compound & symmetry & system & method & result \\
\hline
HfNbCPb & P-3m1 & - & r²SCAN & DOS near E$_F$ (about ±0.2 eV) 0.386 states/eV per atom \\
CoSiPt$_4$ & Cmmm & - & GGA-PBEsol & DOS near E$_F$ (about ±0.2 eV) 0.683 states/eV per atom; degree of spin polarisation around E$_F$ -24.55 %; largest local spin magnetic moment μ$_{spin}$ 1.511 Bohr magnetons; E$_{MAE}$ (easy axis > 0) -0.847 meV/atom; uniaxial magnetocrystalline anisotropy constant K$_u$ (positive for easy axis) -9.882 MJ/m³; orbital moment m$_{orb}$ of the most strongly magnetic element 0.053 Bohr magnetons \\
intermetallic ScNi$_4$Li & F-43m & at the lattice parameters of ScNi$_4$Cu & DFT-LDA & DOS near E$_F$ (about ±0.2 eV) 0.871 states/eV per atom \\
Ti4NiAg & P4/mmm & -2% biaxial strain in the (110) plane & rev-vdW-DF2 & DOS near E$_F$ (about ±0.2 eV) 0.670 states/eV per atom \\